Within rev-vdW-DF2//r2SCAN+rVV10, the reaction Mo(NMe2)4 → Mo(NMe2)3* + NMe2* (Mo(NMe2)4 = tetrakis(dimethylamido)molybdenum) at a full inhibitor layer of acetic acid (bound by AcOH → C2H3O* + O* + ½ H2; 3.9 per nm²) on bare Mo(110) slab (surface cell area 1.54 nm²) (remark: not checked against measurements; the inhibitors move aside, over an unknown barrier) is found to have a ΔE, separated reactants → adsorbed products of -0.12 eV.
Within RPBE//rev-vdW-DF2, the reaction AlH2* → AlH* + H* on Ru(0001) (remark: this method puts whole depositions too far uphill) is found to have a Δ_rE for separately adsorbed species of 0.04 eV.